Relaxed structures from a DFT study of Y on Ca's site next to a vacancy of Ca in CaF2 (Fm-3m)

They can include metastable forms and reference structures, such as a clean host or a free molecule. Learned potentials proposed many of the starting structures, and made any amorphous part.

A periodic cell (Ca38F80Y, charge -1), relaxed in HSEsol:
119
Lattice="-5.3992 8.0988 8.0988 -8.0988 8.0988 -5.3992 -8.0988 -5.3992 8.0988" pbc="T T T"
F -6.806 6.809 -4.024
Ca -8.101 5.371 -2.665
F -9.451 6.733 -1.37
F -9.45 9.414 -1.365
F -6.714 4.051 -1.345
F -4.042 4.052 -1.346
F -6.751 6.739 -1.333
Ca -8.073 2.692 0.007
Ca -2.715 2.727 0.008
Ca -10.839 5.35 0.001
Ca -5.387 5.407 0.026
Ca -8.104 8.08 0.019
Ca -10.801 10.785 0.007
F -1.312 1.305 1.319
F -9.393 4.036 1.342
F -9.461 6.739 1.347
F -12.17 6.813 1.344
F -9.455 9.416 1.347
F -12.149 12.139 1.347
F -6.702 1.346 1.354
F -4.013 1.348 1.355
F -4.041 4.049 1.355
F -6.722 4.051 1.356
F -6.755 6.745 1.368
F -12.164 9.473 1.359
F -12.03 4.192 1.493
Ca -8.1 0.008 2.695
Ca -2.727 -0.019 2.734
Ca -10.843 2.699 2.654
Ca -5.39 2.711 2.708
Ca -13.479 5.396 2.664
Ca -8.114 5.397 2.697
Ca -10.825 8.098 2.687
Ca -13.512 10.822 2.702
F -4.053 1.349 4.049
F -9.466 1.353 4.038
F -6.759 1.387 4.046
F -9.474 4.057 4.04
F -6.756 4.061 4.046
F -12.165 6.759 4.049
F -9.493 6.752 4.045
F -14.851 9.446 4.044
F -9.491 9.45 4.044
F -14.81 14.888 4.012
F -6.751 -1.279 4.06
F -4.067 -1.296 4.065
F -12.195 1.351 4.111
F -14.906 3.989 4.076
F -12.203 4.049 4.11
F -4.047 3.995 4.064
F -14.854 6.722 4.056
F -6.828 6.753 4.094
F -12.167 9.469 4.051
F -14.852 12.177 4.052
F -12.149 12.179 4.055
Ca -10.799 0.002 5.387
Ca -5.414 0.025 5.402
Ca -13.486 2.698 5.448
Ca -8.116 2.711 5.379
Ca -16.2 5.421 5.438
Ca -10.827 5.392 5.388
Ca -5.372 5.414 5.373
Ca -13.507 8.104 5.405
Ca -8.155 8.099 5.38
Ca -16.233 10.789 5.44
Ca -10.801 10.808 5.395
F -17.397 9.3 6.611
F -17.401 12.285 6.602
F -6.751 -1.315 6.745
F -9.448 1.338 6.717
F -9.46 4.049 6.718
F -6.763 4.086 6.744
F -9.461 6.74 6.748
F -12.109 9.441 6.747
F -9.455 -1.375 6.751
F -12.149 1.341 6.757
F -6.764 1.385 6.75
F -14.855 4.047 6.769
F -12.156 4.053 6.76
F -17.556 6.682 6.769
F -14.845 6.745 6.755
F -12.151 6.749 6.754
F -6.775 6.814 6.804
F -14.775 9.451 6.756
F -9.443 9.458 6.754
F -14.777 12.129 6.76
F -6.927 -3.964 6.925
Ca -8.104 -0.001 8.102
Ca -10.802 2.691 8.095
Ca -13.498 5.4 8.126
Ca -8.134 5.37 8.099
Ca -16.224 8.136 8.104
Ca -10.793 8.088 8.11
F -9.458 1.34 9.385
F -12.145 1.358 9.412
F -12.147 4.04 9.41
F -9.459 4.033 9.384
F -14.783 9.454 9.44
F -9.446 -1.378 9.458
F -14.856 4.043 9.468
F -17.558 6.679 9.453
F -14.848 6.746 9.458
F -9.423 6.743 9.452
F -12.139 6.751 9.452
F -17.419 9.303 9.589
F -20.42 9.378 9.622
Ca -10.796 0.044 10.847
Ca -16.198 5.394 10.798
Ca -10.804 5.353 10.844
Ca -18.87 8.109 10.761
Y -21.58 10.8 10.781
Ca -13.465 2.7 10.851
F -12.293 1.214 12.033
F -12.298 4.194 12.034
F -14.849 6.752 12.147
F -14.925 4.052 12.198
F -17.546 6.745 12.151
Ca -13.47 5.399 13.472
F -14.869 3.991 14.905
